{"formula": "Ba2AuAl7 intermetallic", "sg": "P4mm, No. 99", "xc": "DFT-r2SCAN", "bulk elastic modulus [GPa]": 60}
{"formula": "gold iridium telluride AuIrTe2", "sg": "R-3m, No. 166", "xc": "r2SCAN+rVV10", "bulk elastic modulus [GPa]": 92}
{"formula": "Mg9In4 intermetallic", "sg": "I4/m, No. 87", "xc": "DFT-r2SCAN", "bulk elastic modulus [GPa]": 45}
{"formula": "BaNi2In5 intermetallic", "sg": "Immm, No. 71", "xc": "DFT-r2SCAN", "bulk elastic modulus [GPa]": 62}
{"formula": "Ba2Pd2In", "sg": "Cmmm", "xc": "DFT-r2SCAN", "bulk elastic modulus [GPa]": 42}
{"formula": "barium gallium nitride BaGaN", "sg": "C2/m, No. 12", "xc": "DFT-r2SCAN", "bulk elastic modulus [GPa]": 47}
{"formula": "calcium yttrium titanium oxide CaY3Ti4O12", "sg": "P1, No. 1", "xc": "r2SCAN+U", "bulk elastic modulus [GPa]": 182}
{"formula": "titanium molybdenum boride TiMoB4", "sg": "Immm, No. 71", "xc": "DFT-r2SCAN", "bulk elastic modulus [GPa]": 292}